Simulation summary

| formula | system | method | product Si-H bond length (new bond) [Å] |
|---|---|---|---|
| (111) surface of silicon with every outermost atom terminated by a single hydrogen atom | etch step (*Si)SiH2(OH) + H2O(g) → *SiH + SiH2(OH)2(g) (H2O breaking the last Si-Si back bond), 1.15 nm² slab model | r2SCAN+rVV10 | 1.50 |